First-principles data

CuAu5, (010) slab, about 8 Å thick ({11-20} on the underlying hexagonal axes) | DFT-r2SCAN | DOS within ~0.2 eV of EF: 0.310 states/eV per atom